First-principles data

[HISS] interstitial O in amorphous InGaZnO4 (cooled at 3 K/ps), at a site where it rests at charge 0 as a peroxide ion, with O bonded to Ga at 2.04 Å, Zn at 2.13 Å, In at 2.27 Å, and O bonded to In at 2.16 Å, In at 2.20 Å, Fermi level at the conduction band minimum, against ½O2 (remark: a learned potential made the glass; not checked against measurements, and a related check on crystals missed; one site in one model): formation energy (charge -2) = -1.85 eV